Calculated properties

Within PBEsol, monoclinic Na2LiSe3 (Cm, no. 8) is found to have a formation energy per atom of -0.79 eV atom⁻¹.

Within PBEsol, monoclinic ordered Na0.5Li1.5SrSe2 (Cm, no. 8) is found to have a formation energy per atom of -1.53 eV atom⁻¹.

Within HSE06, trigonal SrLaPd2As2 (P-3m1, no. 164) (remark: doubtful: it includes the strain energy of another functional's geometry) is found to have a formation energy per atom of -1.33 eV atom⁻¹.

WPt (P4/nmm) was studied in r²SCAN, where its formation energy per atom equals -0.18 eV atom⁻¹.

AgSb2Sn (P4mm) was studied in WC (remark: doubtful: it includes the strain energy of another functional's geometry), where its formation energy per atom equals 0.16 eV atom⁻¹.

Within LAK, Ti4MoIr3 (I4/mmm) (remark: doubtful: it includes the strain energy of another functional's geometry) is found to have a formation energy per atom of -0.91 eV atom⁻¹.

Within PBEsol, monoclinic ordered SrGe2Sb1.5As0.5 (Cm, no. 8) is found to have a formation energy per atom of -0.33 eV atom⁻¹.

Within SevenNet-l3i5 (machine-learned potential), ZrNiCuSi2 (I-4m2) is found to have a formation energy per atom of -0.67 eV atom⁻¹.

tetragonal Hf2GaSb3 (P-4m2, no. 115) was studied in r²SCAN, where its formation energy per atom equals -0.51 eV atom⁻¹.

Within PBEsol, orthorhombic RbMgCuSe2 (Cmme, no. 67) is found to have a formation energy per atom of -0.89 eV atom⁻¹.

Within r²SCAN, monoclinic CuCoS2 (P21/m, no. 11) is found to have a formation energy per atom of -0.42 eV atom⁻¹.

Within LDA, triclinic ordered Sr0.5Ca0.5FBr (P-1, no. 2) (remark: doubtful: it includes the strain energy of another functional's geometry) is found to have a formation energy per atom of -3.25 eV atom⁻¹.